First-principles data

AlB₂N₃ (space group I4̄m2) (+0.75% (110) biaxial strain) was studied in SevenNet-0 (machine-learned potential), where its volume equals 7.4 Å³/atom.

intermetallic MoTa₂W₃ (space group Amm2) was studied in HSE06, where its computed band gap equals 0.00 eV.

magnesium zinc cadmium oxide (Mg₄ZnCdO₆) (space group C2/m) was studied in PBEsol, where its volume equals 10.0 Å³/atom.

Ti2PdN (space group R-3m) was studied in HSE06, where its density of states within about 0.2 eV of the Fermi level equals 0.390 states/eV per atom and its mean Fermi velocity equals 4.449 10⁵ m/s.

Within r²SCANh, strontium calcium fluoride (SrCaF₄) (space group I4₁/amd) is found to have a computed band gap of 8.79 eV.

Within PBEsol, MnCo2Sn3 (space group Cmmm) (+2% biaxial strain in the (100) plane, other dimensions held) is found to have a magnetic moment of 0.53 μB/atom.

Within AM05, chromium aluminum carbide (Cr₈Al₃C) (space group P422) (remark: doubtful: it includes the strain energy of another functional's geometry) is found to have a formation energy of 0.32 eV/atom.

CN₃Nb₂Ti₂ (space group Imm2) was studied in PBEsol, where its lowest optical phonon at the zone centre (negative if imaginary) equals 185.5 cm⁻¹, its electron-phonon coupling constant λ equals 0.935 and its electrons' mean free path at 300 K equals 3.135 nm.

Sr2SnAgN (space group P4/mmm) was studied in mBEEF, where its density of states within about 0.2 eV of the Fermi level equals 0.533 states/eV per atom.

GeO₁₄Si₃Y₄ (space group Pm) was studied in PBEsol (remark: doubtful), where its hole mass (harmonic mean over directions) equals 4.283 m_e.

Within PBEsol+SOC, cesium molybdenum fluoride (Cs₂MoF₅) (space group P4/mmm) (remark: not the ground state) is found to have a magnetic moment of 0.37 μB/atom.

Y2CoZnC (space group P4/mmm) was studied in optB88-vdW, where its formation energy equals -0.47 eV/atom.